First-principles data

* Al1 Hg2 K1 Se4 (I222): r2SCAN+rVV10 average atomic basin volume of potassium from Bader analysis 22.4 Å³, average atomic basin volume of mercury from Bader analysis 26.5 Å³, average atomic basin volume of aluminum from Bader analysis 6.2 Å³, average atomic basin volume of selenium from Bader analysis 36.4 Å³